Calculated properties

gaseous Hnacnac, name: N,N'-dimethyl-2,4-pentanediimine (enamine)
functional: binary-encounter-Bethe (BEB) theory on G0W0 levels//ωB97X-D3(BJ)
remark: this method missed its lab check
peak electron-impact TICS: 24.7 Å²

gaseous ScCl3(py), name: trichloro(pyridine)scandium
functional: binary-encounter-Bethe (BEB) theory on G0W0 levels//ωB97X-D3(BJ)
remark: not checked against measurements
peak electron-impact TICS: 26.5 Å²
peak position of the electron-impact ionization cross section: 72 eV

gaseous SnMe(OMe)3, name: trimethoxo(methyl)tin
functional: binary-encounter-Bethe (BEB) theory on G0W0 levels//ωB97X-D3(BJ)
remark: this method missed its lab check
peak electron-impact TICS: 21.3 Å²

gaseous P(OEt)2, name: diethoxophosphorus
functional: binary-encounter-Bethe (BEB) theory on G0W0 levels//ωB97X-D3(BJ)
remark: this method missed its lab check
peak electron-impact TICS: 18.4 Å²

gaseous As(iPr)Cl2, name: dichloro(isopropyl)arsine
functional: binary-encounter-Bethe (BEB) theory on G0W0 levels//ωB97X-D3(BJ)
remark: this method missed its lab check
peak electron-impact TICS: 19.6 Å²